DFT results

Task: estimate the r2SCAN result for FrKF2 [R-3m, No. 166].
Answer: lowest zone-center optical phonon frequency (negative if imaginary) 66.30 cm⁻¹, mean high-frequency relative permittivity 2.268, n_∞ (orientational average) 1.506 and signed birefringence (n_ε − n_ω) -0.032

Task: estimate the PBEsol result for CrCuTe4 [P2/m, No. 10].
Answer: lowest zone-center optical phonon frequency (negative if imaginary) 52.64 cm⁻¹